{"formula": "amorphous form of InGaZnO₄", "case": "O atom (bonded to 2 In and 2 Zn; 3.11 Å from the defect) at an O vacancy holding two H (charge 0; as two H on metals; the missing O was bonded to 3 In and 1 Zn; nearest metals Zn at 1.9 Å, In at 2.2 Å, In at 2.2 Å, In at 2.3 Å and Zn at 3.0 Å)", "xc": "DFT (r2SCAN)", "remark": "not checked against measurements; a learned potential made the glass; with the core hole its sign may differ", "O 1s BE shift (initial state only) vs. mean O BE of the defect-free film [eV]": 0.47, "initial-state O 1s core-level binding energy shift relative to the same atom in the defect-free structure [eV]": 0.02}
{"formula": "amorphous mixed oxide of indium, gallium and zinc in the atomic proportions 3:2:1", "case": "O atom (bonded to 2 In and 1 Zn; 2.62 Å from the defect) at interstitial H (charge -1; as H on metal; nearest metals In at 1.9 Å, In at 1.9 Å, Zn at 2.7 Å, In at 3.2 Å and In at 3.3 Å)", "xc": "DFT (r2SCAN)", "remark": "not checked against measurements; a learned potential made the glass; usually not the lowest form at this charge; without the cell's charged background, about 0.2 eV higher per unit of positive charge; with the core hole its sign may differ", "O 1s BE shift (initial state only) vs. mean O BE of the defect-free film [eV]": -0.29, "initial-state O 1s core-level binding energy shift relative to the same atom in the defect-free structure [eV]": -0.33}
{"formula": "amorphous ternary oxide containing indium and zinc in a mole ratio of 5 to 1", "case": "O atom (bonded to 3 In; 2.83 Å from the defect) at an O vacancy (charge 0; the missing O was bonded to 3 In and 1 Zn; nearest metals In at 1.8 Å, Zn at 2.4 Å, In at 2.6 Å, In at 2.7 Å and In at 3.0 Å)", "xc": "DFT (r2SCAN)", "remark": "not checked against measurements; a learned potential made the glass; it may ionize in a larger cell; with the core hole its sign may differ", "O 1s BE shift (initial state only) vs. mean O BE of the defect-free film [eV]": 0.22, "initial-state O 1s core-level binding energy shift relative to the same atom in the defect-free structure [eV]": 0.28}
{"formula": "amorphous ternary oxide containing gallium and zinc in a mole ratio of 2 to 1", "case": "O atom (bonded to 2 Ga and 2 Zn; 3.80 Å from the defect) at an O vacancy (charge 0; the missing O was bonded to 2 Ga and 2 Zn; nearest metals Ga at 1.4 Å, Ga at 1.6 Å, Zn at 2.1 Å, Zn at 2.6 Å and Ga at 3.4 Å)", "xc": "DFT (r2SCAN)", "remark": "not checked against measurements; a learned potential made the glass; with the core hole its sign may differ", "O 1s BE shift (initial state only) vs. mean O BE of the defect-free film [eV]": -0.13, "initial-state O 1s core-level binding energy shift relative to the same atom in the defect-free structure [eV]": -0.30}
{"formula": "amorphous ternary oxide containing indium and zinc in a mole ratio of 1 to 5", "case": "O atom (bonded to 1 In and 3 Zn; 3.16 Å from the defect) at interstitial H (charge -1; as H on metal; nearest metals Zn at 1.7 Å, Zn at 1.9 Å, In at 2.5 Å, Zn at 2.6 Å and Zn at 2.7 Å)", "xc": "DFT (r2SCAN)", "remark": "not checked against measurements; a learned potential made the glass; usually not the lowest form at this charge; without the cell's charged background, about 0.2 eV higher per unit of positive charge; with the core hole its sign may differ", "O 1s BE shift (initial state only) vs. mean O BE of the defect-free film [eV]": -0.06, "initial-state O 1s core-level binding energy shift relative to the same atom in the defect-free structure [eV]": 0.22}
{"formula": "amorphous In-Ga-Zn oxide (In:Ga:Zn = 1:3:2)", "case": "O atom (bonded to 3 Ga; 3.02 Å from the defect) at an O vacancy holding one H (charge -1; as H on metal; the missing O was bonded to 1 In, 1 Ga and 2 Zn; nearest metals Zn at 1.4 Å, Ga at 1.6 Å, Zn at 2.3 Å, In at 2.4 Å and Ga at 3.4 Å)", "xc": "DFT (r2SCAN)", "remark": "not checked against measurements; a learned potential made the glass; it may ionize in a larger cell; metals trap two of the electrons, and in HSE06 such forms are almost never as stable as charge +1; without the cell's charged background, about 0.2 eV higher per unit of positive charge; with the core hole its sign may differ", "O 1s BE shift (initial state only) vs. mean O BE of the defect-free film [eV]": 0.48, "initial-state O 1s core-level binding energy shift relative to the same atom in the defect-free structure [eV]": -0.56}
{"formula": "amorphous ternary oxide containing indium and zinc in a mole ratio of 1 to 3", "case": "O atom (bonded to 1 In and 3 Zn; 3.84 Å from the defect) at an O vacancy (charge +2; the missing O was bonded to 1 In and 3 Zn; nearest metals Zn at 2.1 Å, In at 2.2 Å, Zn at 2.3 Å, Zn at 2.4 Å and In at 3.4 Å)", "xc": "DFT (r2SCAN)", "remark": "not checked against measurements; a learned potential made the glass; includes a lasting rearrangement of the glass; without the cell's charged background, about 0.2 eV higher per unit of positive charge; with the core hole its sign may differ", "O 1s BE shift (initial state only) vs. mean O BE of the defect-free film [eV]": 0.04, "initial-state O 1s core-level binding energy shift relative to the same atom in the defect-free structure [eV]": 0.26}
{"formula": "amorphous mixed oxide of indium, gallium and zinc in the atomic proportions 1:2:1", "case": "O atom (bonded to 1 In and 2 Ga; 3.91 Å from the defect) at interstitial H (charge +1; as a hydroxyl; nearest metals Zn at 2.4 Å, In at 2.6 Å, In at 2.6 Å, Ga at 2.9 Å and Ga at 3.0 Å)", "xc": "DFT (r2SCAN)", "remark": "not checked against measurements; a learned potential made the glass; without the cell's charged background, about 0.2 eV higher per unit of positive charge; with the core hole its sign may differ", "O 1s BE shift (initial state only) vs. mean O BE of the defect-free film [eV]": -0.05, "initial-state O 1s core-level binding energy shift relative to the same atom in the defect-free structure [eV]": 0.08}
{"formula": "amorphous form of Ga₂O₃", "case": "O atom (bonded to 3 Ga; 3.16 Å from the defect) at interstitial H (charge +1; as a hydroxyl; nearest metals Ga at 2.4 Å, Ga at 2.5 Å, Ga at 2.8 Å, Ga at 3.3 Å and Ga at 3.3 Å)", "xc": "DFT (r2SCAN)", "remark": "not checked against measurements; a learned potential made the glass; includes a lasting rearrangement of the glass; without the cell's charged background, about 0.2 eV higher per unit of positive charge; with the core hole its sign may differ", "O 1s BE shift (initial state only) vs. mean O BE of the defect-free film [eV]": -0.36, "initial-state O 1s core-level binding energy shift relative to the same atom in the defect-free structure [eV]": 0.26}
{"formula": "amorphous mixed oxide of indium, gallium and zinc in the atomic proportions 2:1:2", "case": "O atom (bonded to 2 In and 1 Ga; 2.70 Å from the defect) at interstitial H (charge -1; as H on metal; nearest metals In at 1.8 Å, In at 2.0 Å, In at 3.0 Å, Ga at 3.0 Å and Zn at 3.2 Å)", "xc": "DFT (r2SCAN)", "remark": "not checked against measurements; a learned potential made the glass; usually not the lowest form at this charge; without the cell's charged background, about 0.2 eV higher per unit of positive charge; with the core hole its sign may differ", "O 1s BE shift (initial state only) vs. mean O BE of the defect-free film [eV]": -0.76, "initial-state O 1s core-level binding energy shift relative to the same atom in the defect-free structure [eV]": -0.31}
{"formula": "amorphous mixed oxide of indium, gallium and zinc in the atomic proportions 2:1:1", "case": "O atom (bonded to 1 In, 1 Ga and 1 Zn; 3.76 Å from the defect) at interstitial H (charge -1; as a hydroxyl; nearest metals Ga at 2.4 Å, Zn at 2.5 Å, In at 2.6 Å, Zn at 2.7 Å and Ga at 3.1 Å)", "xc": "DFT (r2SCAN)", "remark": "not checked against measurements; a learned potential made the glass; metals trap two of the electrons, and in HSE06 such forms are almost never as stable as charge +1; includes a lasting rearrangement of the glass; without the cell's charged background, about 0.2 eV higher per unit of positive charge; with the core hole its sign may differ", "O 1s BE shift (initial state only) vs. mean O BE of the defect-free film [eV]": 0.05, "initial-state O 1s core-level binding energy shift relative to the same atom in the defect-free structure [eV]": 0.03}
{"formula": "amorphous mixed oxide of indium, gallium and zinc in the atomic proportions 1:3:6", "case": "O atom (bonded to 2 Ga and 1 Zn; 3.86 Å from the defect) at an O vacancy (charge +2; the missing O was bonded to 1 Ga and 3 Zn; nearest metals Zn at 2.2 Å, Ga at 2.5 Å, Zn at 2.6 Å, Zn at 2.7 Å and Zn at 3.4 Å)", "xc": "DFT (r2SCAN)", "remark": "not checked against measurements; a learned potential made the glass; without the cell's charged background, about 0.2 eV higher per unit of positive charge; with the core hole its sign may differ", "O 1s BE shift (initial state only) vs. mean O BE of the defect-free film [eV]": -0.34, "initial-state O 1s core-level binding energy shift relative to the same atom in the defect-free structure [eV]": -0.07}
{"formula": "amorphous In-Ga-Zn oxide (In:Ga:Zn = 5:1:3)", "case": "O atom (bonded to 2 In and 2 Zn; 2.91 Å from the defect) at an O vacancy holding one H (charge +1; as H on metal; the missing O was bonded to 3 In and 1 Zn; nearest metals In at 2.0 Å, In at 2.4 Å, In at 2.5 Å, Zn at 2.9 Å and In at 3.4 Å)", "xc": "DFT (r2SCAN)", "remark": "not checked against measurements; a learned potential made the glass; the structure isn't a minimum in HSE06; without the cell's charged background, about 0.2 eV higher per unit of positive charge; with the core hole its sign may differ", "O 1s BE shift (initial state only) vs. mean O BE of the defect-free film [eV]": 0.00, "initial-state O 1s core-level binding energy shift relative to the same atom in the defect-free structure [eV]": -0.07}
{"formula": "amorphous ternary oxide containing indium and zinc in a mole ratio of 1 to 1", "case": "O atom (bonded to 3 In and 1 Zn; 3.66 Å from the defect) at an O vacancy holding two H (charge +2; as one H on metal and a hydroxyl; the missing O was bonded to 2 In and 1 Zn; nearest metals Zn at 1.9 Å, In at 2.0 Å, In at 2.3 Å, In at 3.2 Å and In at 3.4 Å)", "xc": "DFT (r2SCAN)", "remark": "not checked against measurements; a learned potential made the glass; without the cell's charged background, about 0.2 eV higher per unit of positive charge; with the core hole its sign may differ", "O 1s BE shift (initial state only) vs. mean O BE of the defect-free film [eV]": 0.42, "initial-state O 1s core-level binding energy shift relative to the same atom in the defect-free structure [eV]": 0.21}
{"formula": "amorphous mixed oxide of indium, gallium and zinc in the atomic proportions 3:1:2", "case": "O atom (bonded to 1 In, 1 Ga and 1 Zn; 3.59 Å from the defect) at interstitial H (charge +1; as a hydroxyl; nearest metals Zn at 2.4 Å, In at 2.7 Å, In at 2.7 Å, In at 2.7 Å and Ga at 3.4 Å)", "xc": "DFT (r2SCAN)", "remark": "not checked against measurements; a learned potential made the glass; without the cell's charged background, about 0.2 eV higher per unit of positive charge; with the core hole its sign may differ", "O 1s BE shift (initial state only) vs. mean O BE of the defect-free film [eV]": 0.25, "initial-state O 1s core-level binding energy shift relative to the same atom in the defect-free structure [eV]": 0.02}
{"formula": "amorphous mixed oxide of indium, gallium and zinc in the atomic proportions 10:1:1", "case": "O atom (bonded to 3 In; 2.77 Å from the defect) at interstitial H (charge -1; as H on metal; nearest metals In at 1.8 Å, In at 2.7 Å, In at 2.7 Å, In at 3.1 Å and In at 3.1 Å)", "xc": "DFT (r2SCAN)", "remark": "not checked against measurements; a learned potential made the glass; usually not the lowest form at this charge; without the cell's charged background, about 0.2 eV higher per unit of positive charge; with the core hole its sign may differ", "O 1s BE shift (initial state only) vs. mean O BE of the defect-free film [eV]": -0.06, "initial-state O 1s core-level binding energy shift relative to the same atom in the defect-free structure [eV]": -0.02}